DFT results

Compound & Space group & Method & Electronic density of states at the Fermi level N(E$_{F}$) [per eV per atom] \\
\hline
tetragonal Ca-La-Sn compound CaLaSn$_{6}$ & P4/mmm & r²SCAN & 0.44 \\
tetragonal zirconium niobium nitride (ZrNb$_{2}$N) & P4/nmm & r²SCAN & 0.52 \\